Computed values

formula & symmetry & case & theory & result \\
\hline
I$_3$Sc$_2$ & C2/m & titanium incorporated on the scandium sublattice (4-fold site), 8.33% Ti-doped & r2SCAN+D3(BJ) & length of lattice vector a 18.30 Å; cell parameter along the b axis 3.851 Å; c 10.36 Å; avg. dopant–NN distance (4 neighbors) 2.830 Å; relative change in volume per atom -1.003 % \\
ScInN2 & Pmc21 & Sn substituting for Sc, 1 in 8 & DFT-r2SCAN & length of lattice vector a 3.552 Å; cell parameter along the b axis 6.105 Å; c 5.572 Å; avg. dopant–NN distance (4 neighbors) 2.096 Å; relative change in volume per atom 1.164 % \\
Ge$_7$Si$_9$ & Cm & - & DFT-r2SCAN & length of lattice vector a 12.98 Å; cell parameter along the b axis 3.917 Å; c 13.55 Å \\
chalcopyrite zinc tin arsenide & - & iron incorporated on the zinc sublattice, substituted fraction x = 1/8 & DFT-r2SCAN & length of lattice vector a 5.877 Å; c 11.71 Å; avg. dopant–NN distance (4 neighbors) 2.434 Å; relative change in volume per atom -0.102 % \\
Al$_2$CaNi$_2$ & Fmmm & - & DFT-PBEsol & length of lattice vector a 5.632 Å; cell parameter along the b axis 5.641 Å; c 10.26 Å; mass per unit volume 4.309 g/cm3; avg. NN distance r$_{NN}$ 2.522 Å; average distance between Al and its 4 nearest neighbours 2.429 Å \\
BiS$_3$Sb & C2/m & - & HSE06+D3 & length of lattice vector a 14.45 Å; cell parameter along the b axis 3.828 Å; c 9.506 Å; mass per unit volume 5.412 g/cm3; avg. NN distance r$_{NN}$ 2.512 Å; interaxial angle β in the conventional cell 95.00 ° \\
AuPd$_2$Sn & P4/mmm & - & DFT-r2SCAN & length of lattice vector a 4.170 Å; c 3.870 Å \\
CN$_2$Zr$_3$ & P$\bar{6}$m2 & silicon incorporated on the carbon sublattice, substituted fraction x = 1/6 & DFT-r2SCAN & length of lattice vector a 3.250 Å; c 16.68 Å; avg. dopant–NN distance (6 neighbors) 2.494 Å; relative change in volume per atom 2.467 % \\